{"formula": "Ge2PBr", "sg": "#31", "xc": "r²SCAN", "remark": "doubtful: it includes the strain energy of another functional's geometry", "formation energy from the elements [eV/atom]": -0.21}
{"formula": "LuScPCl", "sg": "R3m", "xc": "PBEsol", "formation energy from the elements [eV/atom]": -1.51}
{"formula": "monoclinic KO3Cl", "sg": "#11", "xc": "r2SCAN+D3(BJ)", "remark": "doubtful: it includes the strain energy of another functional's geometry", "formation energy from the elements [eV/atom]": -0.88, "expt.": "formation enthalpy -397.73 kJ/mol (298.15 K)"}
{"formula": "WRuO4 (tungsten ruthenium oxide)", "sg": "#113", "xc": "r²SCAN", "remark": "doubtful: it includes the strain energy of another functional's geometry", "formation energy from the elements [eV/atom]": -1.77}
{"formula": "Zr2TiSe6 (zirconium titanium selenide)", "sg": "#12", "case": "atomically thin sheet, 1 layer thick", "xc": "LDA", "remark": "doubtful: it includes the strain energy of another functional's geometry", "formation energy from the elements [eV/atom]": -1.20}
{"formula": "Sc2InAlGaN5", "sg": "#8", "xc": "r2SCAN+D3(BJ)", "remark": "doubtful: it includes the strain energy of another functional's geometry", "formation energy from the elements [eV/atom]": -1.16}
{"formula": "NbWSi4 (niobium tungsten silicide)", "sg": "#65", "xc": "PBEsol", "formation energy from the elements [eV/atom]": -0.51}
{"formula": "MgCdCr4Se8 (magnesium cadmium chromium selenide)", "sg": "#216", "xc": "LDA", "remark": "doubtful: it includes the strain energy of another functional's geometry", "formation energy from the elements [eV/atom]": -0.57}